compound	space group	system	method	result	measured
VMo2CrO6	R3	at 4 GPa	r2SCAN meta-GGA	lattice parameter along the a axis 4.614 Å; lattice parameter c 15.68 Å; calculated density 6.735 g cm⁻³; mean nearest-neighbor separation 1.971 Å; shortest Cr–neighbor distance in the first coordination shell 1.959 Å; distance from Cr to its farthest first-shell neighbor 2.036 Å	-
iodine (I)	P2/c	(001) in-plane biaxial strain of +2%	rVV10	lattice parameter along the a axis 4.530 Å; b lattice parameter 4.809 Å; lattice parameter c 8.774 Å; calculated density 4.910 g cm⁻³; mean nearest-neighbor separation 3.003 Å; shortest I–neighbor distance in the first coordination shell 3.003 Å	unstrained I (I2 molecular solid, Cmce): density 4.93 g/cm³ (298 K)
PtSi2	Pnnm	-	r2SCAN meta-GGA	lattice parameter along the a axis 5.621 Å; b lattice parameter 6.049 Å; lattice parameter c 2.822 Å; calculated density 8.698 g cm⁻³; mean nearest-neighbor separation 2.391 Å	-
TaNb2V2N5	P3m1	-	GGA-PBEsol	lattice parameter along the a axis 2.859 Å; lattice parameter c 13.84 Å; calculated density 9.136 g cm⁻³; mean nearest-neighbor separation 2.132 Å	-
Pb2Ge3C	Cm	at 2 GPa	r2SCAN meta-GGA	lattice parameter along the a axis 13.30 Å; b lattice parameter 4.007 Å; lattice parameter c 5.782 Å; calculated density 7.660 g cm⁻³; mean nearest-neighbor separation 2.249 Å; shortest Ge–neighbor distance in the first coordination shell 1.955 Å	-
Sn2GeSi	P-4m2	(001) in-plane biaxial strain of -1%	r2SCAN meta-GGA	lattice parameter along the a axis 4.251 Å; lattice parameter c 6.110 Å; calculated density 5.085 g cm⁻³; mean nearest-neighbor separation 2.610 Å; shortest Sn–neighbor distance in the first coordination shell 2.602 Å; distance from Sn to its farthest first-shell neighbor 2.633 Å	-
Hf2ZrN	Cmmm	-	r2SCAN meta-GGA	lattice parameter along the a axis 4.860 Å; b lattice parameter 9.080 Å; lattice parameter c 3.199 Å; calculated density 10.87 g cm⁻³; mean nearest-neighbor separation 2.236 Å	-
ZrSiC2	P63mc	(0001) in-plane biaxial strain of -1.5%	HSE06 hybrid DFT	lattice parameter along the a axis 3.253 Å; lattice parameter c 11.29 Å; calculated density 4.602 g cm⁻³; mean nearest-neighbor separation 1.961 Å; shortest C–neighbor distance in the first coordination shell 1.893 Å; distance from C to its farthest first-shell neighbor 2.098 Å	-
SrCa5P3At3	Cm	at 6 GPa	r2SCAN meta-GGA	lattice parameter along the a axis 7.294 Å; b lattice parameter 12.63 Å; lattice parameter c 7.648 Å; calculated density 5.025 g cm⁻³; mean nearest-neighbor separation 2.896 Å; shortest P–neighbor distance in the first coordination shell 2.754 Å	-
4H-ZnS	P63mc	-	HSE06 hybrid DFT	lattice parameter along the a axis 3.835 Å; lattice parameter c 12.55 Å; calculated density 4.051 g cm⁻³; mean nearest-neighbor separation 2.349 Å; shortest Zn–neighbor distance in the first coordination shell 2.348 Å; distance from Zn to its farthest first-shell neighbor 2.353 Å	a = 3.82, c = 12.48 Å (4H); ZnS (β, hexagonal 6mm, P63mc): density 4.1 g/cm³ (single crystal)
ScAlN2	Pmc21	+0.75% strain applied along the [010] axis	GGA-PBEsol	lattice parameter along the a axis 3.399 Å; lattice parameter c 4.467 Å; calculated density 3.556 g cm⁻³; mean nearest-neighbor separation 1.941 Å; shortest Al–neighbor distance in the first coordination shell 1.875 Å; distance from Al to its farthest first-shell neighbor 1.987 Å	-
BiIn2SbTe6	Pm	(001) in-plane biaxial strain of -1.5%	r²SCAN+D3(BJ)	lattice parameter along the a axis 7.324 Å; b lattice parameter 4.236 Å; lattice parameter c 10.67 Å; calculated density 6.837 g cm⁻³; mean nearest-neighbor separation 2.951 Å; shortest In–neighbor distance in the first coordination shell 2.859 Å	-
SnSi6C7	I-4m2	-	r2SCAN meta-GGA	lattice parameter along the a axis 3.144 Å; lattice parameter c 31.30 Å; calculated density 3.986 g cm⁻³; mean nearest-neighbor separation 1.913 Å	-
Sc3InN4	P4/mmm	-	r2SCAN meta-GGA	lattice parameter along the a axis 3.213 Å; lattice parameter c 9.138 Å; calculated density 5.380 g cm⁻³; mean nearest-neighbor separation 2.244 Å; shortest Sc–neighbor distance in the first coordination shell 2.216 Å; distance from Sc to its farthest first-shell neighbor 2.315 Å	-
Co2AgAl2	C2/m	-	GGA-PBEsol	lattice parameter along the a axis 4.734 Å; b lattice parameter 2.728 Å; lattice parameter c 10.44 Å; calculated density 6.976 g cm⁻³; mean nearest-neighbor separation 2.498 Å; mean bond length at the Ag site for 12-fold coordination 2.776 Å	-
cinnabar mercury telluride	-	-	r2SCAN meta-GGA	lattice parameter along the a axis 4.675 Å; lattice parameter c 10.39 Å; calculated density 8.316 g cm⁻³; mean nearest-neighbor separation 2.716 Å	HgTe (F-43m): density 8.079 g/cm³ (single crystal, 290 K)